Computed values

BaSr3Pt2I2 (space group Pm) | WC (remark: doubtful: it includes the strain energy of another functional's geometry) | E_mix (ref. Sr2PtI and Ba2PtI, both P21/m) 12.54 meV/atom